Calculated properties

According to PBE, Sr2HfSnO6 [P4/mmm] (remark: doubtful: it includes the strain energy of another functional's geometry) has a formation energy of -2.73 eV atom⁻¹.

At the PBEsol level, AlNbO4 [P21/c] shows a hole eff. mass (directional harmonic avg.) of 1.591 m0, a Voigt–Reuss–Hill shear modulus of 92.21 GPa, a Hill-averaged Young's modulus of 246.7 GPa, a ν$_{H}$ of 0.338 and a longitudinal sound velocity v$_{l}$ (polycrystalline) of 8.337 km/s.